Simulation summary

1. Ta3Nb2Au (Cmmm): HSEsol calculated energy band gap 0.00 eV
2. tetragonal NaAgAl2Se4 (I-4, #82): HSE06 calculated energy band gap 2.83 eV
3. TaTi2Mo5 (P42/mmc): HISS calculated energy band gap 0.00 eV
4. LaFI2 (P63/mmc), sheet, 1 layer: HSE06+D3 calculated energy band gap 3.84 eV